Simulation summary

crystal	symmetry	case	theory	remark	result
siloxane-terminated α-quartz SiO2(0001) surface	-	surface O atom (bonded to 2 Si, and to Hf of the adsorbate; level with the adsorbate-free surface's top heavy atom; one of 2 alike) beside the adsorbed product of the step HfCl4 → HfCl3* + Cl*, θ = 0.70 nm⁻²	PBEsol ΔSCF on r2SCAN+rVV10 geometries	its lab check passed, but had no case like this; the product may have lower forms	core-level O 1s binding energy (from the vacuum level of the adsorbate-free surface, calibrated to one measured line) 538.93 eV; core-level O 1s binding-energy shift (relative to the substrate's own line) 0.64 eV
single Ti adatom on a WS2 monolayer	-	-	PBEsol	the same calculation in r2SCAN+rVV10 missed its lab check on metal adatoms; a closer site of lower spin may have been missed; the adatom is metastable, as it's lower once it enters or rearranges the surface	adsorption energy from the free atom (negative if bound) -2.516 eV
clean (111) surface of rhodium	-	surface Rh atom (bonded to 9 Rh, and to Cl of the adsorbate; 0.1 Å above the adsorbate-free surface's top heavy atom; one of 4 alike) beside intact adsorbed MoCl5, θ = 1.01 nm⁻²	PBEsol ΔSCF on r2SCAN+rVV10 geometries	its lab check passed, but had no case like this; includes a rearrangement of the slab	core-level Rh 3d5/2 binding energy (from the Fermi level, calibrated to one measured line) 306.88 eV; core-level Rh 3d5/2 binding-energy shift (relative to the substrate's own line) -0.34 eV
bare (110) face of RuAl	-	C atom (in C8H12Pt; bonded to H and 2 C, and to Ru of the surface; C-C 1.46 to 1.47 Å, C-surface Ru 2.16 Å) of reacted Pt(MeCp)Me3 (split into C8H12Pt (on Al and Ru), CH3 (on Al and Ru) and H (on Ru)), θ = 1.00 nm⁻²	PBEsol ΔSCF on r2SCAN+rVV10 geometries	not checked against measurements; other products may be lower	core-level C 1s binding-energy shift (relative to C bonded to H, 2 C and Pt in gaseous Pt(MeCp)Me3, C-C 1.43 Å, C-Pt 2.33 Å, after adding the adsorbate-free surface's work function) -0.77 eV
a-GaZnO (Ga:Zn = 5:1)	-	O atom (bonded to 3 Ga; 3.81 Å from the defect) at an O vacancy holding one H (charge -1; as H on metal; the missing O was bonded to 3 Ga; nearest metals Ga at 1.6 Å, Ga at 2.1 Å, Ga at 2.2 Å, Zn at 3.2 Å and Ga at 3.6 Å)	LAK on r2SCAN geometries	such values missed their lab check; a learned potential made the glass; metals trap two of the electrons	quadrupole coupling C_Q of ¹⁷O 5.50 MHz
amorphous In-Ga oxide (In:Ga = 2:1)	-	O atom (bonded to 2 In and 2 Ga; 3.00 Å from the defect) at an O vacancy holding one H (charge -1; as H on metal; the missing O was bonded to 2 In and 1 Ga; nearest metals Ga at 1.9 Å, In at 2.1 Å, In at 2.3 Å, In at 3.2 Å and Ga at 3.3 Å)	r²SCAN	not checked against measurements; a learned potential made the glass; metals trap two of the electrons, and in HSE06 such forms are almost never as stable as charge +1; without the cell's charged background, about 0.2 eV higher per unit of positive charge; with the core hole its sign may differ	initial-state O 1s binding-energy shift (relative to its element's mean in the defect-free film) -0.03 eV; initial-state O 1s binding-energy shift (relative to the same atom without the defect) -0.27 eV
m-ZrO2	-	Ta_Zr–Ga_Zr, charge +1, spin 1/2, about C1 symmetry, nucleus: O with 3 Zr at 2.04 to 2.18 Å, 2.93 Å from the atom with the most spin	r2SCAN on HSE06 geometries	a lower, rearranged state exists	quadrupole coupling eQVzz/h of ¹⁷O -1.03 MHz; net spin on the atom (in its Voronoi cell) 0.033 electrons
outward diffusion of F at the Si-terminated PtSi(011) surface	-	axes b < a < c, the most weakly bound atom of an adsorbed layer of 5.1 F atoms/nm² (4 per cell), with the others left on the surface, from its most stable site 2.37 to 4.73 Å deep to that up to 2.37 Å deep	BEEF-vdW + harmonic transition-state theory on rescaled rev-vdW-DF2 geometries and vibrations	not checked against measurements	log10 of the rate constant in s⁻¹ (200 °C) -1.2; log10 of the rate constant in s⁻¹ (300 °C) 1.2; log10 of the rate constant in s⁻¹ (400 °C) 3.0
Si(100)-(2×1), with one NH2 and one H on each dimer, and every NH2 on the same side of the row	-	band of the N-H stretch of NH bonded to Hf and Si (one mode per cell) at the reacting site after the step N-H* + Hf(NEtMe)4 → N-Hf(NEtMe)3* + HNEtMe, 1.2 nm² cell	PBEsol	the product may have lower forms	harmonic wavenumber 3395 cm-1
cubic Y2O3	-	H_i–Al_Y, charge +2, spin 1/2, on the Y site with 6 O at a mean 2.28 Å, about C1 symmetry, nucleus: Y with 6 O at 2.23 to 2.37 Å, 2.25 Å from the atom with the most spin	PBEsol on HSE06 geometries	the isotropic part lacks core polarization	isotropic ⁸⁹Y hyperfine coupling a 7.26 MHz; axial ⁸⁹Y hyperfine coupling b (A∥ = a + 2b) 0.13 MHz
(-111)-oriented monoclinic HfO2 after surface hydroxylation (2.3 × 10¹⁴ terminal and 2.3 × 10¹⁴ bridging OH groups/cm²)	-	Ta atom (in C8H20N2OTa; bonded to 2 N and O, and to 2 O of the surface) of the adsorbed product of the step O-Ta(NtBu)(NEt2)2* + H2O → O-Ta(NtBu)(NEt2)(OH)* + HNEt2 (earlier: Ta(NtBu)(NEt2)3 binds at O-H and loses NEt2 as HNEt2), θ = 0.76 nm⁻²	PBEsol ΔSCF on r2SCAN+rVV10 geometries	its lab check passed, but had no case like this; its calibration, in a metal, may not carry over; the product may have lower forms; less sure for a transition metal in a compound	core-level Ta 4f7/2 binding energy (from the vacuum level of the adsorbate-free surface, calibrated to one measured line) 29.79 eV
tetragonal BaTiO3	P4mm	Ce_Ba center, using elemental reference phases for the atomic chemical potentials	rev-vdW-DF2 with HSE06 band edges	the perfect host is probably unstable at 0 K; not checked against measurements	formation energy with Fermi level in mid gap -2.17 eV; most stable charge with Fermi level in mid gap 2 e
NbSi2	P6222	osmium diffusion via vacancies, Nb-site substitutional–vacancy pair, vacancy also on the Nb site	r²SCAN	not checked against measurements; an upper bound; activation energies built on it missed their lab check	migration barrier (along [001]) 5.30 eV; upper bound on the migration barrier (in all three dimensions) 5.63 eV; top of the highest hop in which the guest moves (above the lowest guest-vacancy pair) 4.72 eV
atomic F on the Al/Co-terminated CoAl(110) surface	-	the most weakly bound atom of an adsorbed layer of 10.3 F atoms/nm² (7 per cell), with the others left on the surface, most stable site	rev-vdW-DF2	magnetic, but relaxed without spin; metastable, as a structure with another adatom moved lies lower	largest displacement of a host atom (in the cell, from all its F atoms together) 0.31 Å; strain energy of the host lattice (in the cell, from all its F atoms together) 0.66 eV
NiSi2	Fm-3m	tungsten hopping between interstitial positions	r²SCAN	-	Bader charge of W (at the transition state) 0.07 e; magnetic moment of W (at the transition state) 0.8 μB; relaxation volume (at the transition state) 25.1 Å³; shortest W-Si distance (at the transition state) 2.33 Å; shortest W-Ni distance (at the transition state) 2.65 Å
bare Ag(111)	-	ordered monolayer of C6H6O (R-OH → RO* + ½ H2, R = phenyl), 3.97 molecules per nm², 2 per cell	rev-vdW-DF2	this kind of calculation missed its lab check; such tilts were far too large	mean tilt of the tails from the surface normal 29 degrees
RuSi	Pm-3m	Hf impurity, rich limits from the elemental reference phases or the onset of spontaneous vacancy formation, neglecting secondary compound phases	RPBE on r2SCAN geometries	the same calculation in r2SCAN missed its lab check; may not be converged with the cell's size; this route is in doubt	equilibrium activation energy of diffusion by Ru vacancies, from its most stable site (Ru-rich) 5.93 eV; equilibrium activation energy of diffusion by Ru vacancies, from its most stable site (Si-rich) 4.51 eV
amorphous mixed oxide of indium, gallium and zinc in the atomic proportions 4:1:1	-	O atom (bonded to 1 In, 1 Ga and 1 Zn; 2.75 Å from the defect) at an O vacancy holding one H (charge -1; as H on metal; the missing O was bonded to 2 In, 1 Ga and 1 Zn; nearest metals Zn at 2.0 Å, In at 2.2 Å, In at 2.3 Å, Ga at 2.5 Å and Ga at 3.3 Å)	LAK on r2SCAN geometries	such values missed their lab check; a learned potential made the glass; it may ionize in a larger cell; metals trap two of the electrons, and in HSE06 such forms are almost never as stable as charge +1	quadrupole coupling C_Q of ¹⁷O 5.46 MHz
added carbon atom in amorphous Ru72B28	-	one model cell, bottleneck saddle of the easiest infinite path, saddle neighbours Ru 1.87/1.91/1.96/2.22 Å, ZPE not included	r²SCAN	not checked against measurements; for H in metallic glasses such barriers are mostly above the measured ones; a learned potential made the glass	activation energy of permeation (per atom, from diamond) 1.98 eV
reaction Al(Me-amd)I* → Al(Me-amd)* + I* on Al-terminated Ni2Al3(10-11)	-	Me-amd: N,N'-dimethylacetamidinate	harmonic transition-state theory on RPBE//rev-vdW-DF2	-	log10 of the forward rate constant in s⁻¹ (200 °C) 7.4; log10 of the forward rate constant in s⁻¹ (300 °C) 8.3; log10 of the forward rate constant in s⁻¹ (400 °C) 9.0; log10 of the backward rate constant in s⁻¹ (300 °C, per site at unit coverages) 10.1
breakdown of SiH3CH3 already adsorbed on Co/Si-terminated CoSi2(110) into CH3* and SiH3*	-	-	RPBE//rev-vdW-DF2	not checked against measurements	reaction energy (each species adsorbed separately) -0.51 eV
SiO2-covered Si(110)	-	Si atom (bonded to 1 H at 1.49 Å and 3 Si at 2.35 to 2.38 Å; 4.2 Å from the defect's centre; 0.9 Å into the Si from the interface) at interstitial H (charge +1; 0.1 Å into the amorphous SiO2 from the interface) in a stack	HSE06 ΔSCF	atoms' shifts narrowly missed their lab check; one small model of the interface; atoms move off their sites; the frozen core made Si's shifts 12% too large in test molecules	core-level Si 2p binding-energy shift (relative to the mean line inside the Si without the defect) 0.46 eV
ordered Ga0.5Al0.5Sb	P-4m2	Cu_Ga center, atomically ordered alloy, growth limit most favourable to defect formation, copper and gallium chemical potentials of -0.11 and -0.41 eV, respectively, measured from the elements	r2SCAN+rVV10 with HSE06 band edges	not checked against measurements	formation energy with Fermi level at valence band top (charge -1) 1.90 eV; formation energy with Fermi level at valence band top (charge -2) 2.30 eV; formation energy with Fermi level in mid gap 1.20 eV
clean (110) surface of molybdenum	-	surface Mo atom (bonded to H and 10 Mo, and to Al of the adsorbate; 0.1 Å above the adsorbate-free surface's top heavy atom; one of 3 alike) beside reacted AlH3(NMe3) (split into C3H11AlN (on Mo) and H (on Mo)), θ = 0.89 nm⁻²	PBEsol ΔSCF on r2SCAN+rVV10 geometries	its lab check passed, but had no case like this; other products may be lower	core-level Mo 3d5/2 binding energy (from the Fermi level, calibrated to one measured line) 227.62 eV; core-level Mo 3d5/2 binding-energy shift (relative to the substrate's own line) -0.27 eV